Computed values

Within PBEsol, Pd2CuSn4 (#166) ((11-20)-plane biaxial strain: +3%) is found to have a cell volume per atom of 20.8 Å³ per atom. Within PET-OMat-S (machine-learned potential), Ti3Se5 (#15) (+2.4% [010] uniaxial strain) is found to have an E_strained − E_unstrained of 3.556 meV atom⁻¹ and a stress along the uniaxial loading direction (positive for tension) of 2.305 GPa. Within TM, LiZrPt2 (P4/mmm) (on the lattice of LiNbPt2) is found to have a D(E) averaged from about 0.2 eV below to about 0.2 eV above EF of 0.633 states/eV per atom. Within r2SCAN+rVV10, SnS (#11) is found to have a unit cell dimension a of 4.254 Å, a unit-cell parameter b of 4.016 Å, a c lattice constant of 5.979 Å, a density of 5.160 g/cm3, a ⟨dNN⟩ of 2.625 Å and an interaxial angle β in the conventional cell of 108.2 degrees. Measurements on SnS (orthorhombic, Pnma) find a density of 5.08 g/cm³.